Within HSE06 on r2SCAN geometries, a Ga atom (bonded to 6 O; to 5 O without the defect; 2.37 Å from the defect) at interstitial H (charge -1; as a hydroxyl; nearest metals Zn at 2.3 Å, Ga at 2.4 Å, Zn at 2.9 Å, Ga at 2.9 Å and Ga at 3.1 Å) in a-Ga-Zn-O (cation ratio Ga:Zn = 2:1) (remark: such values missed their lab check; a learned potential made the glass; metals trap two of the electrons; includes a lasting rearrangement of the glass) is found to have a ⁷¹Ga quadrupole coupling C_Q (eQV_zz/h) of -6.2 MHz.
The Ta–Ca complex (TaHf–CaHf) in monoclinic HfO2 (charge -2, spin 1/2, about C1 symmetry, nucleus: Hf with 7 O at 2.06 to 2.25 Å, 3.43 Å from the atom with the most spin) was studied in hybrid DFT (HSE06), where its local spin population from Voronoi analysis equals 0.010 electrons and its d-projected spin magnetization within the atom's PAW sphere equals 0.009 electrons.
the reaction Mo(N(CH3)2)4(g) + 5/2 N2H4(g) → MoN(s) + 8 HCN(g) + 13 H2(g) was studied in rev-vdW-DF2 (remark: this method missed its lab check, putting depositions too far uphill), where its ΔE_rxn (electronic) equals 11.44 eV, its reaction free energy at 200 °C with each gas at 1 bar equals -3.13 eV, its reaction free energy at 300 °C with each gas at 1 bar equals -5.48 eV and its reaction free energy at 400 °C with each gas at 1 bar equals -7.86 eV.
Within DFT (r2SCAN), an In atom (with a share of the trapped electrons; neighbours O at 2.16, 2.18, 2.23 and 2.39 Å; nearest metal Zn at 2.67 Å; 2.56 Å from the defect) at an O vacancy holding one H (charge -1; as H on metal; the missing O was bonded to 3 In; nearest metals In at 2.1 Å, In at 2.6 Å, In at 2.6 Å, Ga at 2.6 Å and Ga at 3.1 Å) in amorphous multicomponent oxide with In, Ga and Zn cations in a mole ratio of 2:1:3 (remark: such values missed their lab check, which had only other elements; a learned potential made the glass; the structure isn't a minimum in HSE06; it may ionize in a larger cell; metals trap two of the electrons, and in HSE06 such forms are almost never as stable as charge +1) is found to have a C_Q (e²qQ/h) of ¹¹⁵In of -306 MHz and a quadrupole asymmetry parameter η of 0.37.
a free-standing (101) film of 6 cation layers cut from tetragonal (P42/nmc) HfO2 (indexed on a 3.6 × 3.6 × 5.2 Å cell, 1×2 cell, bare, doped with 1 Si for Hf per 89 Å² cell, dopants in the middle layers) was studied in r2SCAN+rVV10 (remark: not checked against measurements), where its layer-resolved mean bond-vector change on doping, cation layer 1 from either surface, face-averaged equals 0.15 angstrom, its layer-resolved mean bond-vector change on doping, cation layer 2 from either surface, face-averaged equals 0.14 angstrom and its layer-resolved mean bond-vector change on doping, cation layer 3 from either surface, face-averaged equals 0.15 angstrom.
Al on La's site next to Zr on La's site in hexagonal La2O3 (P-3m1) (charge +1, C1 but nearly Cs symmetry, atom: the defect's Al, with 4 O as neighbours) was studied in DFT (r2SCAN), where its highest local vibrational mode (LVM) frequency with only this atom allowed to move equals 535 cm⁻¹, its Einstein wavenumber along the intermediate principal axis (all other atoms fixed) equals 484 cm⁻¹ and its single-atom vibrational frequency in the softest direction with all other atoms frozen equals 449 cm⁻¹.
A C atom (in C2H6Al; bonded to 3 H and Al) of reacted AlMe3 (split into C2H6Al (on Al and O) and CH3 (on Al)) on hydroxylated (1-102)-oriented α-Al2O3 slab with 4.1 singly coordinated and 4.1 bridging OH groups per nm² (at a coverage of 0.82/nm²) was studied in PBEsol ΔSCF on r2SCAN+rVV10 geometries (remark: its lab check passed, but had no case like this; other products may be lower), where its EB(C 1s) (adsorbate-free surface E_vac = 0, calibrated to one experimental line) equals 288.54 eV.
Rh(cod) adsorbed on Rh(100) (cod: 1,5-cyclooctadiene) was studied in optB88-vdW//rev-vdW-DF2 (remark: the same calculation in rev-vdW-DF2 missed its lab check), where its formation energy (reference species: Rh(s), CH4(g), H2(g)) equals 6.17 eV.
Within HISS, La on Zr's site in HfZrO4 (Pc) (net spin 2 μB at charge +1 and 1 μB at charge 0) (remark: the same atoms are lower as another defect; such values missed their lab check) is found to have a reorganisation energy λ for q = +1, starting at the q = 0 equilibrium geometry of 1.29 eV, a S (q = +1, from the q = 0 geometry) of 36, an effective phonon energy ħΩ in charge state +1, along the +1/0 configuration coordinate of 31 meV, a reorganisation energy λ for q = 0, starting at the q = +1 equilibrium geometry of 1.45 eV, a S (q = 0, from the q = +1 geometry) of 39 and an effective phonon energy ħΩ in charge state 0, along the +1/0 configuration coordinate of 33 meV.
B on Te's site in Mg3CdTe4 (P-43m) (an ordered alloy, with the pure elements as reservoirs) was studied in hybrid DFT (HSE06) (remark: not checked against measurements), where its formation energy (charge -1, Fermi level at VBM) equals 7.49 eV and its formation energy (charge -2, Fermi level at VBM) equals 9.77 eV.
the product complex for the gas-phase ligand-exchange reaction Hf(CH3)F3 + Al(CH3)3 → Hf(CH3)2F2 + Al(CH3)2F (spin multiplicity 1) was studied in ωB97X-D3(BJ), where its d(Al–F) for the bond formed by the reaction equals 1.82 angstrom and its MBO of the Al–F bond that forms in the reaction equals 0.58.
Within DFT (r2SCAN), an O atom (bonded to 3 In and 1 Ga; 2.90 Å from the defect) at an O vacancy holding one H (charge -1; as H on metal; the missing O was bonded to 2 In and 2 Ga; nearest metals In at 1.9 Å, Ga at 2.1 Å, In at 2.2 Å, Ga at 2.3 Å and Ga at 3.4 Å) in amorphous In-Ga oxide (In:Ga = 2:1) (remark: not checked against measurements; a learned potential made the glass; it may ionize in a larger cell; metals trap two of the electrons, and in HSE06 such forms are almost never as stable as charge +1; includes a lasting rearrangement of the glass; without the cell's charged background, about 0.2 eV higher per unit of positive charge; with the core hole its sign may differ) is found to have an initial-state O 1s core-level binding energy shift relative to the O average in the defect-free film of 0.14 eV and a defect-induced initial-state shift in the O 1s binding energy of the same atom of 0.07 eV.